PBE bands corrected to HSE06 with PBE electron-phonon scattering, in an energy-diffusion equation gives a 20 µm thick 3C-C layer with a doping concentration of 4 × 10¹⁵ cm⁻³ a field at which an electron creates 10⁴ electron–hole pairs per centimetre travelled of 5.22 MV/cm.
PBE bands corrected to HSE06 with PBE electron-phonon scattering, in an energy-diffusion equation predicts that 9 µm of 3C-BN, doped to 2e15 cm⁻³ has a field at which an electron creates 10⁴ electron–hole pairs per centimetre travelled of 7.37 MV/cm.
PBE bands corrected to HSE06 with PBE electron-phonon scattering, in an energy-diffusion equation gives 20 µm of 2H-BAs, doped to 3.7e15 cm⁻³ a field at which an electron creates 10⁴ electron–hole pairs per centimetre travelled of 1.00 MV/cm.
PBE bands corrected to HSE06 with PBE electron-phonon scattering, in an energy-diffusion equation predicts that 21 um 3C-BN with 2E15/cm3 doping has a field at which an electron creates 10⁴ electron–hole pairs per centimetre travelled of 7.37 MV/cm.